First-principles data

formula	symmetry	theory	result
Y2RhPt5	Pbam	DFT-r2SCAN	wavelength at the reflectance minimum 630 nm; reflectance at the dip 44 %
Na4CePu3S8	R-3m	r2SCAN shifted to the HSE06 gap	static refractive index n(0) 2.22; high-frequency relative permittivity 4.91; n(589 nm) 2.36; Δn(λ → ∞) 0.256; birefringence at 589 nm 0.374; energy at which direct absorption first reaches 1 per micrometre 2.38 eV